According to HSE06, Ga$_4$GeSb$_2$Te [I-4] has a calculated smallest direct gap of 0.88 eV and a calculated band gap in the presence of spin-orbit coupling of 0.67 eV. According to r²SCAN, the K$_3$I$_2$Br(21-32) surface [P-3m1] has a surface energy of 0.18 J/m2. According to r2SCAN+rVV10, BaYTl$_2$ [P4/mmm] has a shear elastic modulus of 21 GPa and a Young's modulus of 54 GPa. According to HSE06+D3, BiSbTeSe2 [R3m] has a net magnetic moment μ of 0.00 Bohr magnetons per atom.